First-principles data

compound, symmetry, case, method, remark, result
Hf3TiRh4As4, "Pm, #6", on the lattice of Hf3TiRh4Si4, r²SCAN, "doubtful: the average over energy may be far from the value at the Fermi level itself, and can even change the other way", electronic DOS in a window of about ±0.4 eV centered on the Fermi energy 0.264 states/eV per atom
MgIn5O8, F-43m, -, WC, -, electronic DOS in a window of about ±0.4 eV centered on the Fermi energy 0.079 states/eV per atom
BaCa2Ag3O6, "C2/m, #12", on the lattice of BaSr2Ag3O6, rSCAN, -, electronic DOS in a window of about ±0.4 eV centered on the Fermi energy 0.164 states/eV per atom
Co2Cu7Sn3, P3m1, -, TM, -, electronic DOS in a window of about ±0.4 eV centered on the Fermi energy 0.506 states/eV per atom; DOS spin polarization near E_F -33.03 %; largest local magnetic moment (spin contribution) 0.918 Bohr magnetons
Pt2AsN3, P21, -, vdW-DF3-opt2, -, electronic DOS in a window of about ±0.4 eV centered on the Fermi energy 0.081 states/eV per atom
Ni6Al5Sn, "Cmmm, #65", -, HSE, -, electronic DOS in a window of about ±0.4 eV centered on the Fermi energy 0.271 states/eV per atom
Zr2W3TiC6, P4mm, +1% biaxial strain in the (100) plane, r²SCAN, -, electronic DOS in a window of about ±0.4 eV centered on the Fermi energy 0.362 states/eV per atom; strain energy per atom 3.544 meV/atom; avg. in-plane stress (+ = tension) 5.466 GPa
Sc6Zn4CdSi, "Cmmm, #65", -, vdW-DF-cx, -, electronic DOS in a window of about ±0.4 eV centered on the Fermi energy 0.736 states/eV per atom
MnRu2As, "P4/mmm, #123", spins up-up-down, LDA, -, electronic DOS in a window of about ±0.4 eV centered on the Fermi energy 0.772 states/eV per atom; DOS spin polarization near E_F 6.62 %; largest local magnetic moment (spin contribution) 3.035 Bohr magnetons
AgSb2Br12, "P-1, #2", -, r2SCAN+D3(BJ), -, electronic DOS in a window of about ±0.4 eV centered on the Fermi energy 0.423 states/eV per atom
Cd4Sn2SeTe5, "P3m1, #156", on the lattice of Pb4Sn2SeTe5, HSE, -, electronic DOS in a window of about ±0.4 eV centered on the Fermi energy 0.101 states/eV per atom
HfCoPdIn, P4/nmm, -, r²SCAN, doubtful, electronic DOS in a window of about ±0.4 eV centered on the Fermi energy 0.415 states/eV per atom; DOS spin polarization near E_F 12.36 %; largest local magnetic moment (spin contribution) 1.451 Bohr magnetons
Ti5Ga6, "Cmmm, #65", -, GGA-PBEsol, -, electronic DOS in a window of about ±0.4 eV centered on the Fermi energy 0.687 states/eV per atom
LuMn6Se8, "Fm-3m, #225", -, GGA-PBEsol, not the ground state, electronic DOS in a window of about ±0.4 eV centered on the Fermi energy 0.894 states/eV per atom; DOS spin polarization near E_F -64.01 %; largest local magnetic moment (spin contribution) 3.918 Bohr magnetons
HfSnSe4, "P-1, #2", -, SG4, -, electronic DOS in a window of about ±0.4 eV centered on the Fermi energy 0.324 states/eV per atom
Y7Ir2Te2, "Imm2, #44", +1% biaxial strain in the (010) plane, r²SCAN, -, electronic DOS in a window of about ±0.4 eV centered on the Fermi energy 0.743 states/eV per atom; strain energy per atom 1.875 meV/atom; avg. in-plane stress (+ = tension) 1.114 GPa
VTi2Si3C6, P3m1, -, HSE, -, electronic DOS in a window of about ±0.4 eV centered on the Fermi energy 0.179 states/eV per atom
VW3Se7Te, "P3m1, #156", -, rMGGAC, -, electronic DOS in a window of about ±0.4 eV centered on the Fermi energy 0.091 states/eV per atom; DOS spin polarization near E_F -34.30 %; largest local magnetic moment (spin contribution) 1.078 Bohr magnetons
V2WN3, "P3, #143", -1% biaxial strain in the (0001) plane, GGA-PBEsol, -, electronic DOS in a window of about ±0.4 eV centered on the Fermi energy 0.564 states/eV per atom; strain energy per atom 4.185 meV/atom; avg. in-plane stress (+ = tension) -7.020 GPa
Sm2CrMoO8, "I-4m2, #119", -, HSE, "doubtful: the run may have ended in a false, metastable or unconverged electronic or spin state", electronic DOS in a window of about ±0.4 eV centered on the Fermi energy 0.321 states/eV per atom; DOS spin polarization near E_F 99.69 %; largest local magnetic moment (spin contribution) 5.408 Bohr magnetons
CrTaF6, P4/mmm, P4/mmm order with 67% unlike pairs, GGA-PBEsol, -, electronic DOS in a window of about ±0.4 eV centered on the Fermi energy 0.480 states/eV per atom; DOS spin polarization near E_F 12.90 %; largest local magnetic moment (spin contribution) 3.674 Bohr magnetons; total-energy difference E − E(ordered Fm-3m) 15.49 meV/atom
Al2BN2As, "P3m1, #156", -, rSCAN, -, electronic DOS in a window of about ±0.4 eV centered on the Fermi energy 0.095 states/eV per atom
HfPd, "Pmma, #51", -, OFR2, -, electronic DOS in a window of about ±0.4 eV centered on the Fermi energy 0.855 states/eV per atom
In6C3N2, "R-3m, #166", -, mTASK, -, electronic DOS in a window of about ±0.4 eV centered on the Fermi energy 0.077 states/eV per atom
NbMoWReSe8, "Pmm2, #25", +0.75% biaxial strain in the (010) plane, HSE12, -, electronic DOS in a window of about ±0.4 eV centered on the Fermi energy 0.239 states/eV per atom
Mg5Zn, "Pmma, #51", -, optPBE-vdW, -, electronic DOS in a window of about ±0.4 eV centered on the Fermi energy 0.370 states/eV per atom
In2Rh, "I4/mcm, #140", -, GGA-PBEsol, -, electronic DOS in a window of about ±0.4 eV centered on the Fermi energy 0.491 states/eV per atom
Mn2Co3In, "P-3m1, #164", -, r²SCAN, -, electronic DOS in a window of about ±0.4 eV centered on the Fermi energy 0.878 states/eV per atom; DOS spin polarization near E_F 3.41 %; largest local magnetic moment (spin contribution) 3.161 Bohr magnetons
CuAl2O4, Fd-3m, at 9 GPa, r²SCAN, -, electronic DOS in a window of about ±0.4 eV centered on the Fermi energy 0.416 states/eV per atom; DOS spin polarization near E_F -96.54 %; largest local magnetic moment (spin contribution) 0.672 Bohr magnetons
Ni7PtSn8, "P-3m1, #164", -0.75% uniaxial strain along [1-100], GGA-PBEsol, -, electronic DOS in a window of about ±0.4 eV centered on the Fermi energy 0.457 states/eV per atom; strain energy per atom 0.322 meV/atom; uniaxial stress (tension positive) -0.826 GPa
silver bismuth telluride, "P4/mmm, #123", -, r²SCAN, -, electronic DOS in a window of about ±0.4 eV centered on the Fermi energy 0.441 states/eV per atom; energy per atom referenced to the R-3m structure 109.0 meV/atom
Ta2WFe, P4/mmm, no spin, HISS, -, electronic DOS in a window of about ±0.4 eV centered on the Fermi energy 0.244 states/eV per atom